First-principles data

| compound | theory | minimum adsorbate–surface Al–Rh distance [Å] | shortest Al(adsorbate)–Al(surface) bond length [Å] | minimum adsorbate–surface N–Al distance [Å] | Al–N bond length in the adsorbate [Å] | maximum C–N bond distance in the adsorbate [Å] | Al–Cl bond length in the adsorbate [Å] |
|---|---|---|---|---|---|---|---|
| (110)-oriented RhAl with Al(N(CH₃)₂)2Cl adsorbed on its Al/Rh-terminated surface | rev-vdW-DF2 | 2.45 | 2.94 | 2.05 | 1.99 | 1.49 | 2.17 |